DFT results

formula, method, volume change per solute atom [Å^3]
Re in Al at 450 K, r2SCAN meta-GGA, -6.20